Q: What does r²SCAN give for Al5Pt3La2 (Ibam, orthorhombic)?
A: The Bader partial charge averaged over La sites is 1.51 e, the Bader partial charge averaged over Pt sites is -3.04 e and the Bader partial charge averaged over Al sites is 1.22 e.

Task: estimate the r2SCAN+rVV10 result for C8H8CuN2O6 (P21/c).
Answer: shear modulus of elasticity 10.6 GPa, E 25.8 GPa, ν 0.21, crystallographic density D_x 1.99 g/cm³, hydrostatic bulk modulus 14.4 GPa and universal elastic anisotropy index 2.1